According to r2SCAN+rVV10, monolayer MoS2 with 5.7 S per nm² replaced by F (1.40 nm² cell) (remark: a rebuilt layer, which a real surface needn't reach; from a provisional projection) has a mean ICOHP in the starting surface of the molybdenum–sulfur back bonds that remain intact, surface Mo subsequently bonded to 1 added F of -3.46 eV and a mean ICOHP of the intact Mo–S back bonds after modification, for surface Mo bonded to 1 added F of -3.46 eV.